## SiH3⁻ + F dissociation channel of electron attachment to an isolated SiH3F molecule
r2SCAN-D4//ωB97X-D3(BJ) results
remark: not checked against measurements
thermochemical threshold energy at 0 K: 4.98 eV

## the third transition state in the aqueous cleavage of the Si-O bond of SiF3-OSO2OH (a cluster model of SiO2 in sulfuric acid) by water, 3 further explicit waters, in pure water, associative path; at this point: Si-O breaks
ωB97M-V/SMD//B3LYP-D4 results
Si-O Wiberg bond order (bond to the leaving group): 0.26
intrinsic atomic orbital charge on the central Si: 2.05 e
intrinsic atomic orbital charge on the leaving O: -0.96 e

## the reaction acac* + O* → CH3C(O)CHC(CH2)O* + OH* on Ru(10-15), acac: acetylacetonate
r2SCAN+rVV10//rev-vdW-DF2 results
remark: not checked against measurements
reaction energy (each species adsorbed separately): 0.00 eV

## As + La system (two neutral atoms in free space), lowest-lying state found, measured from the free-atom dissociation limit
scalar-relativistic Hartree-Fock results
remark: not checked against measurements
interaction energy (2.2 Å apart): 0.584 eV

## O-vacancy defect near the interface between HfO2 and GaN(0001), 2.5 Å into amorphous HfO2 from interface 1 (Ga face, (0001), of GaN), site bonded to 3 Hf
TASK results
remark: one site in one model; the defect moves or rebonds away from this site; a lower structure may be missing; the same calculation in HSE06 missed its lab check
transition level above valence band of GaN (+2/0): 3.07 eV

## amorphous InGaZnO4, O atom (bonded to 2 In, 1 Ga and 1 Zn at 1.88 to 2.41 Å), defect-free, quenched sample 6
HSE06 on r2SCAN geometries results
remark: such values missed their lab check; a learned potential made the glass
quadrupole coupling C_Q of ¹⁷O: 3.52 MHz

## hydroxylated α-Al2O3(0001), with 15.3 bridging OH per nm², Zr atom (in Cl3Zr; bonded to 3 Cl, and to 3 O of the surface) of the adsorbed product of the step O-H* + ZrCl4 → O-ZrCl3* + HCl, coverage 0.73 per nm²
r2SCAN ΔSCF on r2SCAN+rVV10 geometries results
remark: its lab check passed, but had no case like this; its calibration, in a metal, may not carry over; the product may have lower forms; less sure for a transition metal in a compound
core-level Zr 3d5/2 binding energy (from the vacuum level of the adsorbate-free surface, calibrated to one measured line): 186.30 eV

## AlN(0001) (0.75 ML NH2 + 0.25 ML NH3, occupying all Al top sites), etch step *Al + *NH2 + HCl(g) + H2O(g) → *Al-Cl + H2O(g) + NH3(g) (HCl turning NH2 into NH3, with H2O as the proton's relay), 1.00 nm² supercell
rev-vdW-DF2//r2SCAN+rVV10 results
remark: not checked against measurements; the polar slab has an unscreened field
activation barrier (from an intermediate): 1.24 eV
transition-state energy (relative to the separated reactants): -0.36 eV
reverse barrier (from the adsorbed products): 1.31 eV

## hydroxylated monoclinic HfO2(-111), with 2.3 terminal OH and 2.3 bridging OH per nm², surface Hf atom (bonded to 6 O and H; 1.7 Å below the adsorbate-free surface's top heavy atom) beside reacted Ta(NMe2)5 (turned into C10H31N5Ta (with H from the slab, on Hf and O)), coverage 0.76 per nm²
r2SCAN ΔSCF on r2SCAN+rVV10 geometries results
remark: its lab check passed, but had no case like this; other products may be lower; less sure for a transition metal in a compound
initial-state part of the Hf 4f7/2 shift (relative to the substrate's own line): 0.22 eV

## TiCl4 (solid), 4 formula units per primitive cell of the P21/c molecular crystal
rev-vdW-DF2 results
remark: this method missed its lab check on differences between like compounds
change in zero-point energy on sublimation: -1.7 kJ/mol

## wurtzite GaN with Sr on 12.5% of the cation sites and Zr on 12.5% of the cation sites, stress-free, one quasi-random Ga36Sr6Zr6N48 cell
hybrid DFT (HSE06) results
remark: not checked against measurements
electromechanical coupling kt²: 2.9 %

## amorphous InGaO_x (In/Ga = 2/1), O atom (bonded to 1 In and 2 Ga; 2.58 Å from the defect) at an O vacancy holding two H (charge +2; as one H on metal and a hydroxyl; the missing O was bonded to 3 In and 1 Ga; nearest metals In at 2.1 Å, Ga at 2.1 Å, In at 2.4 Å, In at 2.6 Å and In at 3.3 Å)
LAK on r2SCAN geometries results
remark: such values missed their lab check; a learned potential made the glass
quadrupole coupling C_Q of ¹⁷O: 4.89 MHz

## OH-terminated amorphous SiO2 (4.1 OH nm⁻²), reaction O-H* + Mo(NtBu)2(NMe2)2 → O-Mo(NtBu)2(NMe2)* + HNMe2 (Mo(NtBu)2(NMe2)2 = bis(tert-butylimido)bis(dimethylamido)molybdenum) at a full inhibitor layer of bis(dimethylamino)dimethylsilane (bound by SiMe2(NMe2)2 + H* → SiC4H12N* + C2H7N; 2.1 per nm²), less one molecule per cell,, cell footprint 1.45 nm², gas pressure set to 10 Pa
transition-state theory on ωB97M-V//r2SCAN+rVV10 results
remark: not checked against measurements; from a constrained structure, not a true saddle; one patch of a glass that a learned potential made; the reference layer relaxed to a lower form; the slab has a lower form; with estimated vibrations
log10 of the net rate per site in s⁻¹, ignoring competing reactions (150 °C): -0.8
log10 of the net rate per site in s⁻¹, ignoring competing reactions (250 °C): -2.2
log10 of the net rate per site in s⁻¹, ignoring competing reactions (350 °C): -3.1

## TiN(001)–monoclinic HfO2(010)–TiN(001) sandwich structure, O atom (bonded to 2 Hf at 1.95 to 1.97 Å with an angle of 108°; 2.7 Å from the defect's centre; 4.3 Å into the monoclinic HfO2(010) from the electrode's outer plane) at interstitial O (2.1 Å into the monoclinic HfO2(010) from the electrode's outer plane) in a stack
LAK ΔSCF on r2SCAN geometries results
remark: atoms' shifts narrowly missed their lab check; one small model of the interface; the stack has a lower, rebuilt form; includes a wider rearrangement of the stack; atoms move off their sites
core-level O 1s binding-energy shift (relative to the same atom without the defect): -0.70 eV

## CuAl2 [I4/mcm], antisite disorder, long-range order parameter 0.74, where 1 is ordered and 0 random, atoms at rest, averaged over directions
LDA + Kubo-Greenwood on PBEsol geometries results
remark: not checked against measurements
residual resistivity: 14.7 μΩ cm

## PF3 on CO-precovered Rh(111) (4.0 CO/nm²), supercell area of 1.01 nm²
rev-vdW-DF2 results
remark: this method missed its lab check on clean surfaces
adsorption energy (negative if bound): -1.76 eV
change in adsorption energy from the clean surface (positive if weaker): 0.06 eV

## rutile TiO2 supercell (8 formula units) containing 1 oxygen vacancy and 2 Al substituting for Ti, epitaxial (101) film at +2% biaxial strain, lowest in energy of the configurations tested, P1, referred to ideal rutile axes, mechanically clamped monodomain at 0 K
DFT-LDA results
remark: the same calculation in r2SCAN+rVV10 missed its lab check; undoped rutile TiO2 comes out much too soft
lowest principal static permittivity: 27.0
middle principal static permittivity: 30.1
highest principal static permittivity: 80.4

## unsupported 6-cation-layer (001) slab cleaved from ferroelectric o-ZrO2 (Pca21), polar axis along c, under +1.5% biaxial strain, clean surfaces labeled by the as-cut polarization
r2SCAN+rVV10 results
remark: not checked against measurements; the film left that phase as it relaxed, and what it became depends on the search
mean bond length of O bound to 2 cations (at the polarization's negative face): 1.97 Å
mean Bader charge of O bound to 2 cations (at the polarization's negative face): -1.21 e
mean bond length of O bound to 4 cations (at the polarization's negative face): 2.25 Å
mean Bader charge of O bound to 4 cations (at the polarization's negative face): -1.39 e

## the gas-phase reaction Sn(NMe2)4 + HF → SnF(NMe2)3 + HNMe2
CCSD(T)//PBE0-D3(BJ) results
remark: not checked against measurements
reaction enthalpy at 298 K: -55.3 kJ/mol

## gallium monophosphide, Si_i migration, path: the lowest for long-range travel, charge +2
DFT (r2SCAN) results
remark: a rival form or path lies close; not checked against measurements
migration barrier at a hydrostatic volume change of -1.5%: 0.999 eV
migration barrier at a hydrostatic volume change of +1.5%: 1.013 eV
migration barrier at -2% biaxial strain in the (001) plane in the most favourable orientation: 0.920 eV
migration barrier at +2% biaxial strain in the (001) plane in the most favourable orientation: 0.981 eV
migration barrier at -1% strain under uniaxial stress along [110] in the most favourable orientation: 0.929 eV
migration barrier at +1% strain under uniaxial stress along [110] in the most favourable orientation: 0.915 eV

## amorphous multicomponent oxide with In, Ga and Zn cations in a mole ratio of 2:1:1, Zn atom (bonded to 4 O at 1.94 to 2.07 Å), defect-free, melt-quenched sample 5
LAK on r2SCAN geometries results
remark: such values missed their lab check; a learned potential made the glass
quadrupole coupling C_Q of ⁶⁷Zn: 18.9 MHz

## amorphous InZnO_x (In/Zn = 1/2), O vacancy holding one H (charge 0; as H on metal; the missing O was bonded to 3 Zn; nearest metals Zn at 1.6 Å, Zn at 1.7 Å, Zn at 2.8 Å, Zn at 3.1 Å and In at 3.2 Å)
DFT (r2SCAN) results
remark: not checked against measurements; a learned potential made the glass; this form is never the stable one in HSE06
standard deviation of the whole ESR pattern from In, Ga and H hyperfine splittings: 180.8 mT
standard deviation of the whole ESR pattern from In, Ga and H hyperfine splittings (without the nucleus that adds most): 5.7 mT
participation ratio of the spin (as a share of a cell of about 160 atoms): 0.054

## phosphosilicate glass with one P to eight Si (modelled as Si32P4O74), reaction Si-O + H2 → Si-H + H-O of one molecule with one Si-O bond, at one 1.62 Å bond picked as typical, with the attacked Si bonded to 4 O, and the leaving O to 2 Si at an angle of 137° to the bond, in the product
r2SCAN+rVV10 results
remark: the glass is a bond-switching model
Bader charge of the attacked Si: 3.11 e
Bader charge of the leaving O: -1.50 e
Bader charge of the molecule's attacking H: -0.64 e
Bader charge of the transferred H: 0.68 e

## layered hexagonal (held flat) Al0.75Sc0.25N with Ga on 8.33% of the cation sites, clamped to the wurtzite phase's (0001) plane at +2% biaxial strain, one quasi-random Al32Sc12Ga4N48 cell
DFT (PBEsol) results
remark: not checked against measurements
energy relative to the wurtzite film: 145.4 meV per formula unit

## monoclinic hafnium zirconate [Pc], N_i migration, an ordered alloy, path: the lowest for long-range travel along one line, charge -3
hybrid DFT (HSE06) results
remark: a rival form or path lies close; not checked against measurements
lowest principal value of the saddle's elastic dipole less the ground state's orientation average (positive if it expands the crystal): -10.8 eV
middle principal value of the saddle's elastic dipole less the ground state's orientation average (positive if it expands the crystal): -8.0 eV
highest principal value of the saddle's elastic dipole less the ground state's orientation average (positive if it expands the crystal): 5.0 eV

## the gas-phase reaction SnH3(OEt) → SnH2 + EtOH
transition-state theory on ωB97M(2)//PBE0-D3(BJ) results
remark: not checked against measurements
log10 of the high-pressure rate constant in s⁻¹ (200 °C): -8.7
log10 of the high-pressure rate constant in s⁻¹ (300 °C): -4.8
log10 of the high-pressure rate constant in s⁻¹ (400 °C): -2.0

## In-Ta co-doped m-ZrO2 (P21/c), 6.25 cat% In and 6.25 cat% Ta, 0 GPa, Zr28In2Ta2O64 quasirandom supercell, single configuration
DFT-LDA results
mean static permittivity (at fixed strain): 19.8
lowest principal static permittivity (at fixed strain): 16.1
middle principal static permittivity (at fixed strain): 20.8
highest principal static permittivity (at fixed strain): 22.6

## gaseous Mn(MeCp)(CO)2, name: dicarbonyl(methylcyclopentadienyl)manganese
r2SCAN-D4//ωB97X-D3(BJ) results
remark: a ground state's spin is unsure
adiabatic ionization energy: 7.01 eV

## isolated Mo(ads) on biaxially strained Cu(110) (ε = −1.5%, compressive)
transition-state theory on r2SCAN+rVV10 results
remark: not checked against measurements; the adatom is metastable, as it's lower once it enters or rearranges the surface; functionals disagree on its spin
rate per path of hopping in the second easiest direction (25 °C): 6.1e-09 s⁻¹
rate per path of hopping in the second easiest direction (100 °C): 9.2e-05 s⁻¹
rate per path of hopping in the second easiest direction (250 °C): 5.4 s⁻¹
rate per path of hopping in the second easiest direction (400 °C): 2300 s⁻¹

## tetragonal iridium(IV) oxide [P4_2/mnm], vacancy-mediated Ru diffusion, substitutional on the Ir site, paired with V_Ir
RPBE on r2SCAN geometries results
remark: not checked against measurements
solute-vacancy binding energy (positive if they attract): 0.04 eV

## amorphous multicomponent oxide with In, Ga and Zn cations in a mole ratio of 2:2:1, Zn atom (bonded to 5 O at 1.92 to 2.29 Å), defect-free, melt-quenched sample 4
LAK on r2SCAN geometries results
remark: such values missed their lab check; a learned potential made the glass
quadrupole coupling C_Q of ⁶⁷Zn: 22.4 MHz

## the reaction MoF4* → MoF3* + F* on Si-terminated Mo3Si(110)
RPBE//rev-vdW-DF2 results
remark: this method puts whole depositions too far uphill; a bond is so stretched that an adsorbate may be little more than its pieces
reaction energy (each species adsorbed separately): -0.55 eV